DFT results

| Formula | Space group | Case | Theory | Remark | Result |
|---|---|---|---|---|---|
| Al4Ga2O9 | #165 | - | r2SCAN | - | cell volume per atom 9 A^3/atom |
| Sb8O11 | Cm | - | r²SCAN+rVV10 | - | magnetization M 0.0 μB/atom |
| Bi2Ba5O9Cl2 | #194 | - | r2SCAN | - | K_0 49 GPa |
| thallium(I) tungstate | #5 | (001) facet, alternative termination | r²SCAN+rVV10 | may be polar | surface energy 0.5 J/m² |